We ran r2SCAN on Si substituting for Al in MoRu2Al (space group Fm-3m) (1 in 8) and found that its substitution energy is 0.7 eV.